rhombohedral GaBAs$_{2}$ (R3m, no. 160), (0001) biaxial strain, ε = -2.25%; LAK; energy relative to the unstrained cell: 13.00 meV/atom; mean in-plane stress, positive in tension: -5.140 GPa
cubic BN (boron nitride) (F$\bar{4}$3m, no. 216), +1.2% axial strain in the [001] direction; PET-OMat-S (machine-learned potential); energy relative to the unstrained cell: 1.665 meV/atom; uniaxial stress, positive in tension: 7.878 GPa
villiaumite (sodium fluoride), -1% axial strain in the [111] direction; r2SCAN+D3(BJ); energy relative to the unstrained cell: 0.501 meV/atom; uniaxial stress, positive in tension: -0.755 GPa
cubic rhenium trioxide, (111) biaxial strain, ε = -2%; SevenNet-0 (machine-learned potential); energy relative to the unstrained cell: 10.79 meV/atom; mean in-plane stress, positive in tension: -6.402 GPa
trigonal GaBP$_{2}$ (P3m1, no. 156), (0001) biaxial strain, ε = +1%; MACE-MPA-0+D3(BJ) (machine-learned potential); energy relative to the unstrained cell: 1.480 meV/atom; mean in-plane stress, positive in tension: 1.560 GPa
tetragonal Li$_{2}$CaGeO$_{4}$ (lithium calcium germanate) (I$\bar{4}$2m, no. 121), (001) biaxial strain, ε = +1.5%; rigid-ion Morse (force field); energy relative to the unstrained cell: 3.055 meV/atom; mean in-plane stress, positive in tension: 2.943 GPa
rocksalt titanium carbide, (001) biaxial strain, ε = +0.8%; PET-OMat-S (machine-learned potential); energy relative to the unstrained cell: 2.069 meV/atom; mean in-plane stress, positive in tension: 4.025 GPa
rhombohedral ordered Sc$_{0.5}$Ga$_{0.5}$N (R$\bar{3}$m, no. 166), (0001) biaxial strain, ε = +1%; PBE; energy relative to the unstrained cell: 2.981 meV/atom; mean in-plane stress, positive in tension: 4.605 GPa
rock-salt BaSe (Fm-3m), +1.5% biaxial strain in the (001) plane, other dimensions held; MS2; energy relative to the unstrained cell: 4.824 meV/atom; mean in-plane stress, positive in tension: 1.395 GPa
tetragonal La$_{2}$O$_{2}$Te (lanthanum oxytelluride) (I4/mmm, no. 139), (001) biaxial strain, ε = +3%; PET-OMAD-S (machine-learned potential); energy relative to the unstrained cell: 14.76 meV/atom; mean in-plane stress, positive in tension: 3.888 GPa
body-centered tetragonal indium, +1.5% equibiaxial strain in (110), other strain components zero; PBEsol (remark: doubtful); energy relative to the unstrained cell: 3.624 meV/atom
cubic potassium tantalate, (001) biaxial strain, ε = -1.2%; CHGNet 0.3.0 (machine-learned potential); energy relative to the unstrained cell: 5.459 meV/atom; mean in-plane stress, positive in tension: -5.630 GPa
3C-SiC (F-43m), +3% uniaxial strain along [111]; CHGNet 0.3.0 (machine-learned potential); energy relative to the unstrained cell: 6.379 meV/atom; uniaxial stress, positive in tension: 7.262 GPa
Cu3Au-type ZrIr$_{3}$, (001) biaxial strain, ε = +1.5%; PET-OMAD-S (machine-learned potential); energy relative to the unstrained cell: 8.361 meV/atom; mean in-plane stress, positive in tension: 5.731 GPa
CsCl-type MgLa, -2% axial strain in the [001] direction; PET-OMat-S (machine-learned potential); energy relative to the unstrained cell: 0.508 meV/atom; uniaxial stress, positive in tension: -0.257 GPa
wurtzite BeO (P63mc), -1.5% biaxial strain in the (0001) plane; MACE-MPA-0 (machine-learned potential); energy relative to the unstrained cell: 4.918 meV/atom; mean in-plane stress, positive in tension: -7.691 GPa
cubic Mg$_{2}$Si (magnesium silicide) (Fm$\bar{3}$m, no. 225), (110) biaxial strain, ε = +0.5%; PET-OMAD-S (machine-learned potential); energy relative to the unstrained cell: 0.390 meV/atom; mean in-plane stress, positive in tension: 0.589 GPa
Na2PtH4 (I4/mmm), -1% biaxial strain in the (001) plane; r²SCAN; energy relative to the unstrained cell: 0.524 meV/atom; mean in-plane stress, positive in tension: -0.671 GPa
zinc-blende AlP (F-43m), -1% biaxial strain in the (001) plane; MACE-MPA-0 (machine-learned potential); energy relative to the unstrained cell: 1.512 meV/atom; mean in-plane stress, positive in tension: -1.187 GPa
orthorhombic Li$_{2}$PdO$_{2}$ (Immm, no. 71), -1.5% axial strain in the [010] direction; MACE-MPA-0 (machine-learned potential); energy relative to the unstrained cell: 0.890 meV/atom; uniaxial stress, positive in tension: -1.761 GPa
hcp silver, (0001) biaxial strain, ε = -0.5%; PBEsol (remark: doubtful); energy relative to the unstrained cell: 0.586 meV/atom
niccolite (nickel arsenide), (0001) biaxial strain, ε = -2%; PET-OMat-S (machine-learned potential); energy relative to the unstrained cell: 8.381 meV/atom; mean in-plane stress, positive in tension: -4.813 GPa
Cu (Fm-3m), +1.5% biaxial strain in the (001) plane; MEAM (force field); energy relative to the unstrained cell: 1.898 meV/atom; mean in-plane stress, positive in tension: 1.671 GPa
D022 titanium trialuminide (I4/mmm, no. 139), (001) biaxial strain, ε = +1.5%; SevenNet-l3i5 (machine-learned potential); energy relative to the unstrained cell: 4.450 meV/atom; mean in-plane stress, positive in tension: 2.937 GPa